DFT results

formula, symmetry, system, theory, remark, result
Zr3SiC, Cmcm, -, r2SCAN, -, density ρ 6.04 g/cm³; energy relative to competing phases 29 meV atom⁻¹; cohesive energy E_c 6.75 eV/atom; N(E_F) 0.52 per eV per atom
NaCa3MgFeSi4O14, P1, -, r2SCAN, the magnetic order is undecided, net spin moment 0.21 Bohr magnetons per atom
Ba2Y2O5, Pbam, -, r2SCAN, -, net spin moment 0.00 Bohr magnetons per atom
CaHgS₄Zn₂, No. 121, -, a fit to the RPA's screening (on r2SCAN's bands), -, inverse screening length μ 1.23 Å⁻¹
Nb₅Si₄, No. 92, -, r2SCAN, -, ΔE_f -0.65 eV/atom
Bi4Te2Se, R-3m, "gap: HSE06, wavelength: 248, period: 100, width: 30, height: 150", "Meep, on r2SCAN", -, wire-grid polarizer extinction ratio at 248 nm 13.0 dB; wire-grid transmittance T at λ = 248 nm 42 %
BiCrFO₄, No. 14, -, r2SCAN+U, -, cell volume per atom 14.2 Å³/atom
SrCuScS3, Cmcm, -, HSE06, -, calculated E_g^dir 2.16 eV; density ρ 4.03 g/cm³; energy relative to competing phases -38 meV atom⁻¹